rhombohedral CaBi2SnO6 (R3, no. 146), ε_[11-20] = +1%, uniaxial | r2SCAN | static relative permittivity: 28.0